Calculated properties

When a neutral Cu vacancy in CuCd2MnS4 (I-42m) is calculated with DFT-r2SCAN, the change in net magnetic moment per vacancy is -1 μB.

When Vac_{Li}^× in Li12Ag36Po5Te2 (P-3) is calculated with DFT-r2SCAN, the change in net magnetic moment per vacancy is 0.00 μB.